Computed values

1. the gas-phase dissociative ionization e⁻ + ZnEt2(NMe3) → ZnEt2⁺ + NMe3 + 2 e⁻: B2GP-PLYP-D3(BJ)//ωB97X-D3(BJ) (remark: not checked against measurements) thermochemical onset at 0 K 8.55 eV